We ran HSE06-D3(BJ)//r2SCAN+rVV10 on the reaction Al(HCOO)2* + F* + HCOOH(g) → Al(HCOO)3* + HF(g) at the added Al atom (originally bonded to 5 F) on α-AlF3(01-12) with one added AlF3 unit (1.92 nm² cell) (remark: not checked against measurements; a state may be metastable) and found that its ligand-uptake reaction energy is 0.32 eV.
When the reaction Al* + F* + H2(g) → AlH* + HF(g) at a top Al atom (originally bonded to 4 F and 2 O) on non-crystalline AlOF (1.39 nm² cell of a rebuilt version of the surface) is calculated with HSE06-D3(BJ)//r2SCAN+rVV10 (remark: not checked against measurements; one site of one small amorphous model), the ligand-uptake reaction energy is 1.79 eV.
When the reaction Zr* + F* + Sn(acac)2(g) → Zr(acac)* + SnF(acac)(g) at a top Zr atom (originally bonded to already come out onto the surface, 6.4 Å from its site, and has 6 F) on fluorinated m-ZrO2(-111) with 18.0 F/nm² (1.33 nm² cell of a rebuilt version of the surface) is calculated with RPBE//r2SCAN+rVV10 (remark: not checked against measurements; includes a rearrangement of the surface; the surface has many rebuilt forms, and lower ones may exist; the surface is metastable, as it has a lower form), the ligand-uptake reaction energy is -0.05 eV.
When the reaction Sn* + PMe3(g) → Sn(PMe3)* at a top Sn atom (originally bonded to 6 F) on SnF4 (001) (simulation cell with a 1.65 nm² cross-section parallel to the surface) is calculated with RPBE//r2SCAN+rVV10 (remark: not checked against measurements; a state may be metastable), the ligand-uptake reaction energy is -1.69 eV.
When the reaction Si* + Hacnac(g) → Si(acnac)* + H* (on O) (acnac = 4-iminopent-2-en-2-olate) at a top Si atom (originally bonded to 4 O) on amorphous SiO2 with 1.4 free OH per nm² (1.45 nm² cell) is calculated with RPBE//r2SCAN+rVV10 (remark: not checked against measurements; a state may be metastable; one patch of a glass that a learned potential made; the site is in a strained three-membered ring; the surface is metastable, as it has a lower form), the ligand-uptake reaction energy is -0.08 eV.
When the reaction Hf* + pyridine(g) → Hf(py)* (py = pyridine) at the added Hf atom (originally bonded to 6 F) on HfF4(100) slab with one more HfF4 unit (simulation cell with a 1.52 nm² cross-section parallel to the surface) is calculated with RPBE//r2SCAN+rVV10 (remark: not checked against measurements), the ligand-uptake reaction energy is -0.43 eV.
We ran r2SCAN+rVV10 on the reaction Zn(Me2amd)* + H(Me2amd)(g) → Zn(Me2amd)2* + H* (on O) (Me2amd = N,N'-dimethylacetamidinate) at a top Zn atom (originally bonded to 3 O) on unmodified (10-10) surface of B4-type (wurtzite) ZnO (simulation cell with a 1.34 nm² cross-section parallel to the surface) (remark: not checked against measurements; a state may be metastable; crowded by its periodic images) and found that its ligand-uptake reaction energy is -1.66 eV.
When the reaction Hf* + CH3OH(g) → Hf(OCH3)* + H* (on O) at a top Hf atom (originally bonded to 6 O) on clean m-HfO2(-111) (simulation cell with a 1.31 nm² cross-section parallel to the surface) is calculated with RPBE//r2SCAN+rVV10 (remark: not checked against measurements), the ligand-uptake reaction energy is -0.70 eV.
When the reaction Sr* + F* + CH4(g) → Sr(CH3)* + HF(g) at a top Sr atom (originally bonded to 7 F) on SrF2(111) (1.29 nm² cell) is calculated with r2SCAN+rVV10 (remark: not checked against measurements), the ligand-uptake reaction energy is 3.21 eV.
We ran rev-vdW-DF2//r2SCAN+rVV10 on the reaction In* + F* + HNMe2(g) → In(NMe2)* + HF(g) at a top In atom (originally bonded to 6 F) on InF3 (01-12) (simulation cell with a 1.17 nm² cross-section parallel to the surface) (remark: not checked against measurements) and found that its ligand-uptake reaction energy is 0.18 eV.
We ran rev-vdW-DF2//r2SCAN+rVV10 on the reaction Al* + CH3CN(g) → Al(CH3CN)* at a top Al atom (originally bonded to 3 O and 3 F) on fluorinated α-Al2O3(0001), θ(F) = 15.3 nm⁻² (simulation cell with a 1.37 nm² cross-section parallel to the surface) (remark: not checked against measurements; a state may be metastable) and found that its ligand-uptake reaction energy is 0.87 eV.
We ran r2SCAN+rVV10 on the reaction Zr(NMe2)* + F* + Ga(NMe2)3(g) → Zr(NMe2)2* + GaF(NMe2)2(g) at a top Zr atom (originally bonded to already come out onto the surface, 6.4 Å from its site, and has 6 F) on fluorinated m-ZrO2(-111) with 18.0 F/nm² (1.33 nm² cell of a rebuilt version of the surface) (remark: not checked against measurements; includes a rearrangement of the surface; the surface has many rebuilt forms, and lower ones may exist; the surface is metastable, as it has a lower form) and found that its ligand-uptake reaction energy is 0.21 eV.
We ran ωB97M-V//r2SCAN+rVV10 on the reaction CoI* + Cl* + HI(g) → CoI2* + HCl(g) at a top Co atom (originally bonded to 5 Cl) on CoCl2 (10-14) (simulation cell with a 1.49 nm² cross-section parallel to the surface) (remark: not checked against measurements) and found that its ligand-uptake reaction energy is -0.09 eV.
When the reaction Ga* + F* + Htfac(g) → Ga(tfac)* + HF(g) (tfac = trifluoroacetylacetonate) at a top Ga atom (originally bonded to 3 F and 2 O) on F-terminated β-Ga2O3(010) (11.6 F/nm²) (simulation cell with a 1.37 nm² cross-section parallel to the surface) is calculated with r2SCAN+rVV10 (remark: not checked against measurements; a state may be metastable; the surface is metastable, as it has a lower form), the ligand-uptake reaction energy is -0.88 eV.
When the reaction Zn* + F* + Sn(acac)2(g) → Zn(acac)* + SnF(acac)(g) at the added Zn atom (originally bonded to 5 F) on ZnF2(110) slab with one more ZnF2 unit (simulation cell with a 1.65 nm² cross-section parallel to the surface) is calculated with r2SCAN+rVV10 (remark: not checked against measurements), the ligand-uptake reaction energy is -1.16 eV.
When the reaction Sc(HCOO)2* + F* + HCOOH(g) → Sc(HCOO)3* + HF(g) at a top Sc atom (originally bonded to 5 F) on ScF3(100) at its fivefold site (1.62 nm² cell) is calculated with HSE06-D3(BJ)//r2SCAN+rVV10 (remark: not checked against measurements; a state may be metastable), the ligand-uptake reaction energy is 0.30 eV.
When the reaction HfBr2* + F* + HBr(g) → HfBr3* + HF(g) at a top Hf atom (originally bonded to 6 F) on non-crystalline HfOF2 (simulation cell with a 1.39 nm² cross-section parallel to the surface) is calculated with RPBE//r2SCAN+rVV10 (remark: not checked against measurements; a state may be metastable; one site of one small amorphous model), the ligand-uptake reaction energy is 0.79 eV.
We ran rev-vdW-DF2//r2SCAN+rVV10 on the reaction Y* + F* + HCl(g) → YCl* + HF(g) at a top Y atom (originally bonded to 8 F) on YF3 (010) (simulation cell with a 1.66 nm² cross-section parallel to the surface) (remark: not checked against measurements) and found that its ligand-uptake reaction energy is 0.16 eV.
When the reaction Mg* + F* + H2(g) → MgH* + HF(g) at a top Mg atom (originally bonded to 5 F) on MgF2(110) (1.58 nm² cell) is calculated with ωB97M-V//r2SCAN+rVV10 (remark: not checked against measurements; a state may be metastable), the ligand-uptake reaction energy is 2.46 eV.
When the reaction Hf(acac)3* + F* + Sn(acac)2(g) → Hf(acac)4* + SnF(acac)(g) at a top Hf atom (originally bonded to 6 F) on HfF4 (100) (simulation cell with a 1.52 nm² cross-section parallel to the surface) is calculated with rev-vdW-DF2//r2SCAN+rVV10 (remark: not checked against measurements; a state may be metastable; crowded by its periodic images), the ligand-uptake reaction energy is 0.52 eV.
When the reaction LaCl3* + PEt3(g) → LaCl3(PEt3)* at a top La atom (originally bonded to 6 O) on pristine hexagonal La2O3(0001) (simulation cell with a 1.20 nm² cross-section parallel to the surface) is calculated with r2SCAN+rVV10 (remark: not checked against measurements; a state may be metastable), the ligand-uptake reaction energy is -0.60 eV.
We ran r2SCAN+rVV10 on the reaction Ag(PMe3)* + PMe3(g) → Ag(PMe3)2* at a top Ag atom (originally bonded to 4 Cl) on AgCl (100) (simulation cell with a 1.81 nm² cross-section parallel to the surface) (remark: not checked against measurements; a state is an ion pair, not a neutral adsorbed molecule; a state may be metastable; the whole slab distorted, so it may not be the real surface) and found that its ligand-uptake reaction energy is -0.82 eV.
When the reaction Zr(CH3)3* + F* + Al(CH3)3(g) → Zr(CH3)4* + AlF(CH3)2(g) at a top Zr atom (originally bonded to 6 F) on β-ZrF4(-111) surface (simulation cell with a 1.80 nm² cross-section parallel to the surface) is calculated with ωB97M-V//r2SCAN+rVV10 (remark: not checked against measurements), the ligand-uptake reaction energy is 1.66 eV.
We ran HSE06-D3(BJ)//r2SCAN+rVV10 on the reaction Mg(C2H5)* + Cl* + C2H6(g) → Mg(C2H5)2* + HCl(g) at a top Mg atom (originally bonded to 5 Cl) on MgCl2 (10-14) (simulation cell with a 1.56 nm² cross-section parallel to the surface) (remark: not checked against measurements) and found that its ligand-uptake reaction energy is 2.92 eV.